Calculated properties

crystal & symmetry & system & theory & result \\
\hline
ScTe$_{3}$ & No. 63 & spin-orbit: if heavy & the Boltzmann equation for a metal (on r2SCAN's electron-phonon coupling, with PBEsol's spin-orbit correction) & phonon-limited resistivity at 300 K in r2SCAN, with any correction for spin-orbit coupling 23.43 μΩ cm; phonon-limited resistivity at 300 K along the best direction 14.72 μΩ cm; ratio of the highest to the lowest resistivity by direction 357.55; mean free path of electrons at 300 K in r2SCAN, with any correction for spin-orbit coupling 8.7 nm; Drude lifetime of the electrons at 300 K in r2SCAN, with any correction for spin-orbit coupling 6.2 fs; resistivity at 300 K of a square wire 8 nm wide in r2SCAN, with any correction for spin-orbit coupling 30.2 μΩ cm \\
LaPd & No. 221 & (221) face & DFT (r2SCAN) & surface energy 0.88 J/m² \\
TbGaAl & No. 187 & - & DFT (r2SCAN) & bulk modulus 78 GPa \\
SbS$_{2}$ & No. 12 & - & perturbation theory (r2SCAN) & electronic permittivity, as AMSET was given it 10.7 \\